Calculated properties

Compound, System, Theory, Remark, Result
clean Si(001)-2×1 at an in-plane strain of −3.0%, "reaction Si2H6(g) → Si2H5* + H* (dissociative adsorption) at the two atoms of one dimer (bare Si and bare Si), periodic surface cell, 2.22 nm²", r2SCAN+rVV10, -, "R(Si-Si) in the transition-state geometry, new bond 2.87 Å; R(H-Si) in the transition-state geometry, new bond 1.61 Å; TS bond length of the Si–H bond that is cleaved 1.71 Å; lower bound on the imaginary frequency of the transition state 142 cm-1"
"clean Si(001)-2×1, with one C atom just under the site", "reaction SiH4(g) → SiH3* + H* (dissociative adsorption) at the two atoms of one dimer (bare Si and bare Si), 2.36 nm² cell", r2SCAN+rVV10, -, "R(Si-Si) in the transition-state geometry, new bond 3.01 Å; R(H-Si) in the transition-state geometry, new bond 1.64 Å; TS bond length of the Si–H bond that is cleaved 1.66 Å; lower bound on the imaginary frequency of the transition state 159 cm-1"
H-passivated Si0.5Ge0.5(001)-(2×1) strained to the Si lattice constant (−2.0%), "reaction SiH4(g) + H* → SiH3* + H2(g) (exchange with a surface group; the molecule's Si atom gives one of its own H atoms to the leaving group, and takes the surface's) at a surface Si atom, periodic surface cell, 2.36 nm²", r2SCAN+rVV10, one random arrangement of the alloy, "R(Si-Si) in the transition-state geometry, new bond 3.64 Å; R(Si-H) in the transition-state geometry, new bond 2.84 Å; R(H-H) in the transition-state geometry, new bond 1.15 Å; length of the shortest of 3 scissile Si–H bonds in the TS geometry 1.50 Å; TS bond length r(Si–H), longest of 3 bonds broken in the reaction 1.65 Å; lower bound on the imaginary frequency of the transition state 1056 cm-1"